DFT results

[DFT (r2SCAN)] Ga1 O6 Pb2 Ta1 in #146: volume = 12.6 Å³/atom
[DFT (r2SCAN)] Li2Sr2Mg2SiTe3 in Pm: volume = 28.7 Å³/atom